DFT results

MgRh2Ge (Fm-3m) by PBEsol -> mass density 9.15 g/cm³, DOS(EF) 0.30 per eV per atom